GeSSe (P21/c) | PET-OMAD-S+D3(BJ) (machine-learned potential) | volume: 23 A^3/atom
Li2CdSiSe2STe (Cm, #8), biaxially strained by +2.4% in the (001) plane | DFT-PBEsol | volume: 24 A^3/atom
Cd4ZnHgSe6 (P1) | DFT-HSE06 | formation energy from the elements: -0.7 eV per atom
Zr3N2 (R-3m, #166), +2.4% strain applied along the [1-100] axis | DFT (LDA) | mean density of states in a window of roughly ±0.2 eV centred on E_F: 0.521 states/eV per atom
ordered AlP0.625Sb0.375 (Pm, #6), biaxially strained by +1.5% in the (010) plane | MACE-MPA-0+D3(BJ) (machine-learned potential) | volume: 23 A^3/atom
MgZn2Te3 (P3m1, #156) | DFT-HSE06 | calculated E_gap: 2.3 eV
rhombohedral perovskite LaAlO3, -1.2% strain applied along the [1-100] axis | PET-OMat-S (machine-learned potential) | total energy per atom referenced to zero strain: 0.429 meV/atom | uniaxial stress (tension positive): -2.368 GPa
CdMg3S2Te2 (Pm), -0.75% biaxial strain in the (001) plane | DFT-r2SCAN | total energy per atom referenced to zero strain: 0.826 meV/atom | mean in-plane normal stress in the tension-positive convention: -0.630 GPa
Ni2PtAu9 (C2/m, #12) | PET-OMat-S (machine-learned potential) | formation energy from the elements: 0.0 eV per atom
BaIrAsO6 (P312) | DFT-r2SCAN (remark: doubtful) | conduction-band effective mass: 3.88 m_e
WMoC (P-3m1, #164) | DFT-r2SCAN | volume: 13 A^3/atom
CsGeSbI6 (P312), at 3 GPa | DFT-HSE06 | calculated E_gap: 2.7 eV
K3RbGe2As4 (Cm, #8), under uniaxial strain of +2% in the [100] direction, other dimensions fixed | DFT-PBEsol (remark: doubtful) | ⟨ε_∞⟩: 7.156 | direction-averaged n(0): 2.675
MgCN2 (R-3m, #166), under uniaxial strain of +3% in the [0001] direction, other dimensions fixed | DD-r²SCANH | calculated lowest direct band-gap energy E_dir: 7.343 eV
MgY2Al7 (P-4m2, #115) | DFT-HSE06 | calculated E_gap: 0.0 eV
Sr2IrAuC (P4/mmm, #123) | DFT-HSE06 | mean density of states in a window of roughly ±0.2 eV centred on E_F: 0.276 states/eV per atom